Simulation summary

- Mg2FeF6 in #136: r²SCAN+U bulk/shear modulus ratio 2.35, P-wave velocity V_P 6.86 km s⁻¹, transverse wave speed c_T 3.58 km s⁻¹, Debye velocity 4.00 km s⁻¹, characteristic Debye temperature Θ 531 K, minimum lattice thermal conductivity 1.5 W/mK
- Y8CO4N3 in #166: r2SCAN (remark: metallic, and in good metals electrons carry most of the heat) bulk/shear modulus ratio 1.43, P-wave velocity V_P 7.16 km s⁻¹, transverse wave speed c_T 4.31 km s⁻¹, Debye velocity 4.76 km s⁻¹, characteristic Debye temperature Θ 582 K, minimum lattice thermal conductivity 1.5 W/mK
- Mg2ZnGa8 in P4/mmm: r2SCAN (remark: metallic, and in good metals electrons carry most of the heat) bulk/shear modulus ratio 4.52, P-wave velocity V_P 3.69 km s⁻¹, transverse wave speed c_T 1.53 km s⁻¹, Debye velocity 1.73 km s⁻¹, characteristic Debye temperature Θ 196 K, minimum lattice thermal conductivity 0.55 W/mK
- Ba2Mg6Au3 in #189: r2SCAN (remark: metallic, and in good metals electrons carry most of the heat) bulk/shear modulus ratio 3.11, P-wave velocity V_P 3.15 km s⁻¹, transverse wave speed c_T 1.49 km s⁻¹, Debye velocity 1.68 km s⁻¹, characteristic Debye temperature Θ 168 K, minimum lattice thermal conductivity 0.38 W/mK